Task: estimate the HSEsol result for tetragonal MnAl2Te4 [I-42m].
Answer: magnetic moment 0.0 μB per atom

Task: estimate the PBE result for V4S7Se [R3m] (remark: doubtful).
Answer: magnetic moment 0.2 μB per atom